First-principles data

Q: What does hybrid DFT (HSE06) give for ZnMoO₄ (zinc molybdate) (P2/c)?
A: The calculated energy band gap is 3.56 eV.
Experiment gives it a band gap of 3.22 eV (wolframite).

Q: What does hybrid DFT (HSE06) give for I₂N₂TiZr (Pmm2)?
A: The calculated energy band gap is 1.31 eV.

Task: estimate the hybrid DFT (HSE06) result for BaLaSbSe (F4̄3m).
Answer: calculated energy band gap 0.76 eV

Q: What does hybrid DFT (HSE06) give for HfPtS₂Se₂ (R3̄m)?
A: The calculated energy band gap is 1.06 eV.

Task: estimate the DFT (r2SCAN) result for CaYNi2As2 (P63/mmc).
Answer: calculated energy band gap 0.00 eV

Task: estimate the DFT (r2SCAN) result for BaNi₄P₄Y (P4/mmm).
Answer: calculated energy band gap 0.00 eV

Task: estimate the r2SCAN+rVV10 result for Cs2HgCl4 (Pnma).
Answer: calculated energy band gap 3.35 eV

Q: What does hybrid DFT (HSE06) give for CaCN₃H₃ (P6̄)?
A: The calculated energy band gap is 4.66 eV.

Q: What does G0W0 with spin-orbit coupling give for Bi₂KS₄Tl (P2/m)?
A: The calculated energy band gap is 0.79 eV.

Task: estimate the hybrid DFT (HSE06) result for K₂Nb₂O₉W (P3m1).
Answer: calculated energy band gap 3.45 eV

Task: estimate the hybrid DFT (HSE06) result for BrCs₂F₂H (C2/m).
Answer: calculated energy band gap 5.79 eV

Q: What does hybrid DFT (HSE06) give for half-Heusler GeNiZr?
A: The calculated energy band gap is 0.83 eV.

Task: estimate the r2SCAN+rVV10 result for BiCl3 (P63/m).
Answer: calculated energy band gap 3.48 eV

Q: What does hybrid DFT (HSE06) give for Pb₅Po₃Se₂ (R3̄m)?
A: The calculated energy band gap is 0.64 eV.

Q: What does hybrid DFT (HSE06) give for KMn₂SbSe (C2/m)?
A: The calculated energy band gap is 1.32 eV.

Task: estimate the r2SCAN+rVV10 result for Cu₂KS₂ (P3̄m1).
Answer: calculated energy band gap 0.00 eV